Q: What does r2SCAN meta-GGA give for hexagonal Nb$_5$Si$_3$B [No. 193]?
A: The shear modulus is 136 GPa and the Young's modulus is 337 GPa.

Task: estimate the r2SCAN meta-GGA result for rhombohedral Zr$_3$TaFe$_8$ [No. 160].
Answer: shear modulus 91 GPa and Young's modulus 226 GPa

Task: estimate the r2SCAN meta-GGA result for SmAgO2 [R-3m].
Answer: density 6.80 g/cm³ and energy above competing phases 13 meV/atom

Task: estimate the r²SCAN+U, at the ground state's structure result for orthorhombic SrLu$_2$O$_4$ [No. 62] (site: Sr).
Answer: estimated depth of Ce³⁺'s 5d level below the conduction band 0.84 eV